First-principles data

1. CrSnTe3 in R-3: DFT (LDA) mean atomic volume 28.2 Å³/atom